At the vdW-DF-cx level, a (010)-oriented surface of thallium(III) fluoride (TlF₃) (space group Pnma) (film thickness 10.6 Å) shows a conduction band minimum below the vacuum level of 7.7 eV.